## ErAuO3 (space group P21/m)
r2SCAN shifted to the HSE06 gap results
long-wavelength refractive index: 2.33
electronic part of the relative permittivity (ε_el): 5.43
index of refraction n for 589 nm light: 2.43
optical birefringence (λ → ∞): 0.346
double refraction for 589 nm light: 0.391
direct optical absorption onset E_onset at 1 μm⁻¹: 3.03 eV

## AgPbCuO4 (space group Imma)
r2SCAN shifted to the HSE06 gap results
long-wavelength refractive index: 3.09
electronic part of the relative permittivity (ε_el): 9.53
index of refraction n for 589 nm light: 3.06
optical birefringence (λ → ∞): 1.026
double refraction for 589 nm light: 1.554
direct optical absorption onset E_onset at 1 μm⁻¹: 1.38 eV

## BaCaPuO6 (space group P-31c)
r2SCAN shifted to the HSE06 gap with spin–orbit coupling results
long-wavelength refractive index: 2.04
electronic part of the relative permittivity (ε_el): 4.18
index of refraction n for 589 nm light: 2.32
optical birefringence (λ → ∞): 0.068
double refraction for 589 nm light: 0.046
direct optical absorption onset E_onset at 1 μm⁻¹: 2.15 eV

## Na3AcO3 (space group Pm-3m)
r2SCAN shifted to the HSE06 gap results
long-wavelength refractive index: 1.79
electronic part of the relative permittivity (ε_el): 3.19
index of refraction n for 589 nm light: 1.85
direct optical absorption onset E_onset at 1 μm⁻¹: 1.78 eV
computed absorption onset energy minus bandgap: 0.06 eV
direct optical absorption onset E_onset at 10 μm⁻¹: 3.72 eV